At the DFT-PBE level, BiPb2SbO6 in P4/mmm (at a pressure of 4 GPa) shows a density of states within about 0.2 eV of the Fermi level of 0.109 states/eV per atom.
At the PBE+D3(BJ) level, Mo3ReS6Se2 in Cm (biaxial ε∥ = -1.5%, (100) plane) shows a lattice constant a of 25.21 Å, a lattice constant b of 3.112 Å, a lattice constant c of 5.428 Å, a density of 6.577 g/cm³, a mean distance to the nearest neighbour of 2.407 Å and a shortest distance from Re to its first shell of neighbours of 2.368 Å.